Calculated properties

| Compound | Space group | System | Functional | Distance from the Rh atom to its nearest neighbour, Sb (charge 0) [Å] | Displacement of the Rh atom from the lattice site (charge 0) [Å] | Distance from the Rh atom to its nearest neighbour, Sb (charge -1) [Å] | Displacement of the Rh atom from the lattice site (charge -1) [Å] |
|---|---|---|---|---|---|---|---|
| zinc-blende InSb | F-43m | Rh on In's site | DD-RSH-CAM | 2.53 | 0.20 | 2.56 | 0.11 |